Computed values

* interstitial hydrogen in amorphous indium tin oxide (In:Sn = 9:1), Fermi level at the conduction band minimum, against ½H2: DD-PBE0 (remark: a learned potential made the glass; the activation energy is too high, to judge by measurements on In-Ga-Zn oxides) SD over samples of E_f,min + E_m,LR, q = +1 0.12 eV